a-InGaZnO4 terminated by OH at an areal density of 6.9 nm⁻², band of the W-F stretch of F bonded to W (one mode per cell) at the reacting site after the step O-WF5* + H2O → O-WF4(OH)* + HF (earlier: WF6 binds at O-H and loses F as HF), 1.2 nm² cell | r2SCAN+rVV10 (remark: such values missed their lab check in r2SCAN+rVV10; one small patch, and a learned potential made the glass; the product may have lower forms) | ω_harm: 602 cm^-1 | harmonic band position after H → D exchange: 599 cm^-1
zincite (ZnO), P on the O site, charge 0, Cs symmetry, local vibrational mode: the 3rd highest of 3, in a phonon gap | r²SCAN (remark: its lab check passed, but had no case like this; may depend on the cell's size and k-points) | harmonic vibrational wavenumber: 324 cm^-1
Si(100)-(2×1), with one H on each dimer atom, band of the skeletal bend at CH bonded to two C and Si (mixed with the Si-C stretch of CH bonded to two C and Si; bend of CH bonded to two C; the lower in wavenumber of 2 such; one mode per cell) at the reacting site after the step Si-H* + CoCp2 → Si-C5H5* + CoH(C5H5), 1.2 nm² cell | GGA-PBEsol (remark: the product may have lower forms) | ω_harm: 676 cm^-1
hydroxylated m-HfO2(-111) with 2.3 terminal and 2.3 bridging OH groups per nm², band of the skeletal bend at C bonded to C and two O (mixed with the skeletal bend at C bonded to C and three F; one mode per cell) at the reacting site after the step OH* + CF3COOH → O2CCF3* + H2O, 1.3 nm² cell | GGA-PBEsol (remark: such values missed their lab check in r2SCAN+rVV10; the product may have lower forms) | ω_harm: 775 cm^-1
(101)-oriented alpha-cristobalite SiO2 with 4.9 Q3 Si-OH surface sites per nm², band of the bend of OH bonded to La and Si (mixed with the bend of OH bonded to Si; Si-O stretch of OH bonded to Si; one mode per cell) at the reacting site before the step La-O-H* + HfCl4 → La-O-HfCl3* + HCl (earlier: LaCp3 binds at O-H and loses Cp as CpH, then H2O replaces the grafted group's Cp with OH, releasing CpH (twice)), 1.6 nm² cell | GGA-PBEsol (remark: such values missed their lab check in r2SCAN+rVV10; other bonds also changed, which the equation doesn't show) | ω_harm: 930 cm^-1
cubic ZnTe, H in an interstitial position, charge -1, C2v symmetry, local vibrational mode: the highest of 4, an asymmetric Zn-H-Zn stretch | PBEsol at r2SCAN's lattice | harmonic vibrational frequency (64-site supercell, single k-point): 1349 cm^-1
alpha-Al2O3 [R-3c], complex of C on the Al site and Cl on the O site, charge 0, C1 symmetry, local vibrational mode: the 2nd highest of 2, an asymmetric O-C-O stretch | r²SCAN (remark: its lab check passed, but had no case like this) | harmonic vibrational wavenumber: 964 cm^-1 | harmonic wavenumber ν̃ with the defect's carbon-12 atom replaced by carbon-13: 944 cm^-1 | harmonic vibrational frequency with ¹⁸O substituted for ¹⁶O at an O site 1.41 Å from the defect C atom: 954 cm^-1
TiN(111) with a full layer of O on the sites of the next N layer and H on one O in three, band of the rock of CH3 bonded to Si (the 3rd highest in wavenumber of 3 such; one mode per cell) at the reacting site after the step O-H* + SiMe3(NMe2) → O-SiMe3* + HNMe2, 0.9 nm² cell | GGA-PBEsol (remark: such values missed their lab check in r2SCAN+rVV10; an idealized termination; the product may have lower forms) | ω_harm: 660 cm^-1